AgAu4In (C2/m) / r2SCAN meta-GGA / L* value 89 / a* (CIELAB colour) -1 / b* (CIELAB color) 12 / chroma in the CIE L*a*b* colour space 12
Hf12Al3Sn (P4/mmm, no. 123) / r2SCAN meta-GGA / L* value 81 / a* (CIELAB colour) -1 / b* (CIELAB color) 3 / chroma in the CIE L*a*b* colour space 4
Y3Ni2Rh4 (P-1, no. 2) / r2SCAN meta-GGA / density of states at the Fermi level 0.72 per eV per atom
In7Ga (Fm-3m, no. 225) / r2SCAN meta-GGA (remark: elastically unstable) / elastic stiffness constant C11 42.8 GPa / elastic stiffness constant C12 44.8 GPa / elastic stiffness constant C44 4.6 GPa
Cs2VCl4F2 (C2/m, no. 12) / r²SCAN+U+rVV10 shifted to the HSE06 gap / RI (long-wavelength limit) 1.71 / high-frequency relative permittivity 2.93 / refractive index n (λ = 589 nm) 1.75 / birefringence in the long-wavelength limit 0.075 / 589 nm birefringence 0.094 / V-number 25
Sr4IrSn (C2/c, no. 15) / r2SCAN meta-GGA / average QTAIM atomic volume of Sr 25.9 Å^3 / average QTAIM atomic volume of Ir 41.4 Å^3 / average QTAIM atomic volume of Sn 68.0 Å^3
Co3Zn4 (I4/mmm, no. 139) / r2SCAN meta-GGA / position of the reflectivity dip 400 nm / reflectance at the dip 50 %
FeRh4CuAl2 (P4/mmm, no. 123) / r2SCAN meta-GGA / elastic stiffness constant C11 366 GPa / elastic stiffness constant C12 113 GPa / elastic stiffness constant C13 167 GPa / elastic stiffness constant C33 309 GPa / elastic stiffness constant C44 123 GPa / elastic stiffness constant C66 70.9 GPa
C9H19O4PSi (P21, no. 4) / r²SCAN+rVV10 / zz component of the Si electric-field-gradient tensor in its principal axis system 3.36 ×10²¹ V/m² / Si quadrupolar asymmetry parameter η_Q 0.14 / zz component of the P electric-field-gradient tensor in its principal axis system -5.47 ×10²¹ V/m² / P quadrupolar asymmetry parameter η_Q 0.68
Li2BiNpSe4 (P2/m, no. 10) / r2SCAN meta-GGA / first-neighbor distance r(Li–Se) 2.86 angstrom / first-neighbor distance r(Np–Se) 2.94 angstrom / first-neighbor distance r(Bi–Se) 2.95 angstrom
FeSc2SnO6 (P1, no. 1) / r²SCAN+U / hydrostatic pressure coefficient of the energy gap 6.1 meV/GPa / calculated dE_g/d ln V -1.08 eV / calculated direct-gap volume deformation potential a_V -1.08 eV / d ln M/d ln V 0.01 / B 176 GPa
Zr2Au3Ga (Pmm2, no. 25) / r2SCAN meta-GGA / N(E_F) with SOC 0.52 per eV per atom